DFT (LDA) predicts that a gold dopant on a cobalt site in orthorhombic Na2CoSe2 (space group Ibam, no. 72) (sublattice concentration 1/6) (remark: not the ground state) has a density of states within about 0.4 eV of the Fermi energy of 0.719 states/eV per atom, a degree of spin polarisation around EF of -40.13 %, a net magnetic moment of the simulation cell (spin only) of 14.12 μ_B and a largest local spin magnetic moment μ_spin of 2.039 μ_B. r2SCAN+D3(BJ)-ATM predicts that a chlorine dopant on an iodine site (site 2 of 3) in triclinic La6Ge3I5 (space group P-1, no. 2) (sublattice concentration 1/10) has a density of states within about 0.4 eV of the Fermi energy of 0.247 states/eV per atom. optB88-vdW predicts that the tetragonal Zr4Ru(101) surface (space group I4/m, no. 87) (film 12.1 angstroms in thickness) has a workfunction of 3.47 eV. DFT (LDA) gives a lead dopant on an indium site (6-fold site) in orthorhombic In2BiSe4 (space group Imma, no. 74) (sublattice concentration 1/8) a density of states within about 0.4 eV of the Fermi energy of 0.197 states/eV per atom. SevenNet-0 (machine-learned potential) gives an yttrium dopant on a barium site in double perovskite barium lutetium tantalate (sublattice concentration 1/8) a substitution energy E_sub of 0.50 eV. HISS predicts that the (010) surface of MgSc5N6 (space group C2/m) (4.7 Å film) has a workfunction of 4.06 eV. vdW-DF2 predicts that the (100) surface of ZnO (space group Pbca) (8.2 Å film) (remark: doubtful: it includes the strain energy of another functional's geometry) has a γ_surf of 0.73 J/m^2. r2SCAN+rVV10 predicts that a bismuth dopant on a barium site in rhombohedral Ba2LaTaO6 (space group R-3, no. 148) (sublattice concentration 1/6) has a substitution energy E_sub of 6.13 eV. DFT-PBEsol gives Nb substituting for Ru in B2 TiRu (space group Pm-3m) (25% Nb) a density of states within about 0.4 eV of the Fermi energy of 0.845 states/eV per atom. DFT-r2SCAN gives neutral aluminum on the indium site (site 1 of 2) in monoclinic ScIn2Al3N6 (space group Cm, no. 8) (pure-element reservoirs, 36-atom supercell) a formation energy E_f of -3.05 eV. DFT-HSE06 predicts that a thin film exposing the (10-11) face of Ba2Sr7 (approximately 10 Å thick, {811} in cubic notation, with europium replacing the outermost strontium) has a magnetization M of 0.89 Bohr magnetons per atom. DFT-HSE06 predicts that a neutral interstitial argon atom in rhombohedral ScZr4Se8 (space group R-3m, no. 166) (pure-element reservoirs, 26-atom supercell) (remark: doubtful: it includes the strain energy of another functional's geometry) has a formation energy E_f of 2.69 eV. DFT-r2SCAN predicts that a neutral S-on-Se antisite in Zn4S2SeTe (space group I-4) (32-atom cell) has an average outward relaxation of the first-neighbor shell around the defect of -0.084 Å and a maximum atomic displacement in the host lattice of 0.085 Å. In the lab, CdSe (P63mc) shows an ionisation energy of 6.65 eV. DFT-r2SCAN gives the (10-10) surface of wurtzite CdSe (space group P63mc) (14.9 Å film) an IP of 5.96 eV. DFT (LDA) gives the hexagonal Mg3YCu3(0001) surface (space group P6_3/m, no. 176) (film 4.4 angstroms in thickness) a workfunction of 3.69 eV. rev-vdW-DF2 predicts that a two-dimensional structure of CdI2-type hafnium disulfide (2 monolayers) has an electron effective mass of 0.44 m0. DFT-PBEsol predicts that the (10-10) surface of Y2Pt4InGa (space group P-3m1) (7.7 Å film) has a γ_surf of 1.79 J/m^2. r2SCAN-L gives tetragonal LaZrPd2 (space group P4/mmm, no. 123) a theoretical energy gap of 0.00 eV. B3PW91 gives a neutral H interstitial in BaRuSbO6 (space group P312) (27-atom cell) (remark: doubtful) a theoretical width of the largest electronic gap close to EF of 1.283 eV and a theoretical energy of the lowest unoccupied state relative to the highest occupied state of 1.283 eV. HSE12s predicts that Li substituting for Ga in Mo2Ga2C (space group P63/mmc) (1 in 16) has a density of states within about 0.4 eV of the Fermi energy of 0.369 states/eV per atom. DFT-PBEsol predicts that triclinic LaIn2ScO6 (space group P1, no. 1) has an electron effective mass of 0.36 m0. r2SCAN+rVV10 gives monoclinic CoVO4 (space group C2/m, no. 12) an average volume per atom of 10.5 Å³ per atom. DFT-PBEsol predicts that a (001) film of CsHg2GaSe4 (about 9 Å thick (on the ordered crystal's own axes), with Cd for the outermost Hg) has an E_vac − E_CBM of 3.89 eV. DFT (LDA) gives In3GaAs4 (space group Amm2) an average volume per atom of 27.7 Å³ per atom.